[DFT-PBE] Hf2CSi (Pmn21), (100) surface, 6.4 Å film: mean density of states in a window of roughly ±0.2 eV centred on EF = 0.375 states/eV per atom
[DFT (LDA)] vanadium disulfide (P-3m1), freestanding sheet, 2 ML: mean density of states in a window of roughly ±0.2 eV centred on EF = 0.689 states/eV per atom
[DFT-r2SCAN] zinc-blende niobium nitride (F-43m), (110) facet, 16.8 Å slab: mean density of states in a window of roughly ±0.2 eV centred on EF = 0.381 states/eV per atom
[DFT (LDA)] epsilon-Au3In, (100) facet, 9.4 Å slab: mean density of states in a window of roughly ±0.2 eV centred on EF = 0.401 states/eV per atom
[DFT-PBE] Fe3Co2Pt (P2/m), (100) facet, 19.0 Å slab: mean density of states in a window of roughly ±0.2 eV centred on EF = 0.749 states/eV per atom, degree of spin polarisation around EF = -59.43 %, largest local magnetic moment (spin contribution) = 2.956 μB
[DFT-PBEsol] PtSeTe (P-3m1): mean density of states in a window of roughly ±0.2 eV centred on EF = 0.395 states/eV per atom
[LDA+U] Cu2CoO3 (Pmmn), (100) surface, 5.7 Å film (remark: not the ground state): mean density of states in a window of roughly ±0.2 eV centred on EF = 0.216 states/eV per atom, degree of spin polarisation around EF = 99.65 %, largest local magnetic moment (spin contribution) = 2.843 μB
[DFT-PBEsol] B20 nickel monosilicide (P213), (001) facet, 11.3 Å slab: mean density of states in a window of roughly ±0.2 eV centred on EF = 0.364 states/eV per atom
[SCAN] hcp Pb (P63/mmc), (0001) surface, 14.6 Å film: mean density of states in a window of roughly ±0.2 eV centred on EF = 0.650 states/eV per atom
[DFT-PBEsol] Al2Ti (Fm-3m), (111) facet, 7.1 Å slab (remark: doubtful: the cells may differ in a second way, such as a distortion that only some of them made, so their differences needn't come from the stated change): mean density of states in a window of roughly ±0.2 eV centred on EF = 0.995 states/eV per atom
[PBE+D3(BJ)] CuNi3I8 (C2/m), freestanding sheet, 2 ML: mean density of states in a window of roughly ±0.2 eV centred on EF = 0.495 states/eV per atom, degree of spin polarisation around EF = 63.74 %, largest local magnetic moment (spin contribution) = 1.161 μB
[DFT-PBE] RhNi2Al3 (C2/m), (001) facet, 12.4 Å slab: mean density of states in a window of roughly ±0.2 eV centred on EF = 0.524 states/eV per atom
[DFT-PBEsol] Ti2VCN2 (Immm): mean density of states in a window of roughly ±0.2 eV centred on EF = 0.448 states/eV per atom
[DFT-PBEsol] Au4Al (R-3m), (10-11) surface, 7.7 Å film (remark: doubtful): mean density of states in a window of roughly ±0.2 eV centred on EF = 0.302 states/eV per atom
[PBE+D3(BJ)] ScPd5I2 (I4/mmm), sheet, 1 layer (remark: doubtful): mean density of states in a window of roughly ±0.2 eV centred on EF = 0.533 states/eV per atom
[rev-vdW-DF2] LaPd2Sb2 (P4/nmm), (100) facet, 7.0 Å slab: mean density of states in a window of roughly ±0.2 eV centred on EF = 0.514 states/eV per atom
[DFT-PBE] IrNiSi2 (Pmc21), (010) surface, 12.0 Å film: mean density of states in a window of roughly ±0.2 eV centred on EF = 0.361 states/eV per atom
[DFT (LDA)] Ta, (111) film, about 10 Å thick, with Nb for the outermost Ta: mean density of states in a window of roughly ±0.2 eV centred on EF = 1.219 states/eV per atom
[DFT-PBE] GaAlAsBi (R3m): mean density of states in a window of roughly ±0.2 eV centred on EF = 0.094 states/eV per atom
[DFT-PBE] ZrTiN2 (Pmmn), (100) surface, 7.7 Å film: mean density of states in a window of roughly ±0.2 eV centred on EF = 0.420 states/eV per atom
[DFT (LDA)] CoFe (Imma), (001) facet, 11.9 Å slab: mean density of states in a window of roughly ±0.2 eV centred on EF = 0.833 states/eV per atom, degree of spin polarisation around EF = -58.44 %, largest local magnetic moment (spin contribution) = 2.846 μB
[DFT-PBEsol] RhPt (R-3m), (10-10) facet, 4.7 Å slab: mean density of states in a window of roughly ±0.2 eV centred on EF = 1.819 states/eV per atom
[DFT (LDA)] aluminum, (001) thin film, ca. 10 Å thick: mean density of states in a window of roughly ±0.2 eV centred on EF = 0.485 states/eV per atom
[DFT-PBEsol] W2FeB2 (Immm): mean density of states in a window of roughly ±0.2 eV centred on EF = 0.569 states/eV per atom
[DFT-r2SCAN] VCrAs2 (Pmc21), (010) surface, 18.5 Å film: mean density of states in a window of roughly ±0.2 eV centred on EF = 0.648 states/eV per atom
[DFT-PBEsol] Ta2WSi6 (C222), (001) facet, 6.5 Å slab: mean density of states in a window of roughly ±0.2 eV centred on EF = 0.781 states/eV per atom
[DFT-r2SCAN] ZrSi2 (Cmcm), (001) surface, 7.4 Å film: mean density of states in a window of roughly ±0.2 eV centred on EF = 0.376 states/eV per atom
[optB88-vdW] marcasite-type copper diselenide, (100) facet, 9.9 Å slab: mean density of states in a window of roughly ±0.2 eV centred on EF = 0.583 states/eV per atom
[r2SCAN+rVV10] HfTaB2 (P4/mmm), (110) facet, 4.7 Å slab: mean density of states in a window of roughly ±0.2 eV centred on EF = 0.498 states/eV per atom
[DFT-PBE] LuRu2Si2 (I4/mmm): mean density of states in a window of roughly ±0.2 eV centred on EF = 0.506 states/eV per atom
[RPBE] rhombohedral bismuth (remark: doubtful): mean density of states in a window of roughly ±0.2 eV centred on EF = 0.070 states/eV per atom
[DFT-PBEsol] Pt2GeSi (P21/m), (010) surface, 7.3 Å film: mean density of states in a window of roughly ±0.2 eV centred on EF = 0.403 states/eV per atom